Computed values

K<sub>3</sub>SbTb<sub>2</sub>Te<sub>6</sub> [C2/m] was studied in r²SCAN+rVV10 (remark: 4f levels left out), where its energy above hull equals 3 meV/atom, its density equals 5.21 g/cm³ and its formation energy with spin-orbit coupling equals -1.295 eV/atom.